DFT results

Q: What does DFT-HSE06 give for F on O's site next to a vacancy of Mg in MgO [Fm-3m] (charge +2, spin 3/2, about C2v symmetry, nucleus: F with 5 Mg at 2.09 to 2.18 Å, part of the defect, 3.05 Å from the atom with the most spin) (remark: HSE06, which gave the structure, may spread the hole too far; in a test radical the isotropic part was over 25% off the all-electron value)?
A: The principal ¹⁹F hyperfine value (smallest in size) is -3.24 MHz, the principal ¹⁹F hyperfine value (middle in size) is -4.31 MHz, the principal ¹⁹F hyperfine value (largest in size) is -7.67 MHz and the core-polarization part of the isotropic ¹⁹F hyperfine coupling is -0.69 MHz.

Task: estimate the DFT-HSE06 result for the Fe-F pair (Fe_Ga–F_i) in GaN (charge -1, spin 5/2, about Cs symmetry, nucleus: F with 1 Fe at 1.95 Å and 2 Ga at 1.99 Å, part of the defect, 1.95 Å from the atom with the most spin) (remark: in a test radical the isotropic part was over 25% off the all-electron value).
Answer: principal ¹⁹F hyperfine value (smallest in size) 43.7 MHz, principal ¹⁹F hyperfine value (middle in size) 44.1 MHz, principal ¹⁹F hyperfine value (largest in size) 128 MHz and core-polarization part of the isotropic ¹⁹F hyperfine coupling -17.1 MHz

Task: estimate the DFT-HSE06 result for the F-H pair (F_O–H_i) in α-quartz GeO2 (charge +1, spin 1/2, about C1 symmetry, nucleus: F with 1 Ge at 1.72 Å, part of the defect, 3.08 Å from the atom with the most spin) (remark: this charge is never the stable one; in a test radical the isotropic part was over 25% off the all-electron value).
Answer: principal ¹⁹F hyperfine value (smallest in size) 4.40 MHz, principal ¹⁹F hyperfine value (middle in size) 4.57 MHz, principal ¹⁹F hyperfine value (largest in size) 8.39 MHz and core-polarization part of the isotropic ¹⁹F hyperfine coupling 0.07 MHz

Task: estimate the DFT-HSE06 result for F on O's site next to Y on Zr's site in monoclinic ZrO2 [P21/c] (charge +1, spin 1/2, on the O site with 3 Zr at a mean 2.09 Å, about C1 symmetry, nucleus: F with 2 Zr at 2.13 to 2.29 Å and 1 Y at 2.23 Å, part of the defect, 2.82 Å from the atom with the most spin) (remark: in a test radical the isotropic part was over 25% off the all-electron value).
Answer: principal ¹⁹F hyperfine value (smallest in size) -2.59 MHz, principal ¹⁹F hyperfine value (middle in size) -2.90 MHz, principal ¹⁹F hyperfine value (largest in size) 16.7 MHz and core-polarization part of the isotropic ¹⁹F hyperfine coupling -2.88 MHz

Q: What does DFT-HSE06 give for the S-F pair (S_O–F_i) in alpha-quartz O2Si (charge 0, spin 1/2, about C1 symmetry, nucleus: F with 1 Si at 1.60 Å, part of the defect, 4.23 Å from the atom with the most spin) (remark: in a test radical the isotropic part was over 25% off the all-electron value)?
A: The principal ¹⁹F hyperfine value (smallest in size) is 0.01 MHz, the principal ¹⁹F hyperfine value (middle in size) is -1.60 MHz, the principal ¹⁹F hyperfine value (largest in size) is 4.60 MHz and the core-polarization part of the isotropic ¹⁹F hyperfine coupling is -0.95 MHz.